DFT results

Mg2PtCu [Fm-3m, No. 225] by r²SCAN -> mean Bader basin volume (Mg) 5.4 Å³, mean Bader basin volume (Pt) 31.6 Å³, mean Bader basin volume (Cu) 18.9 Å³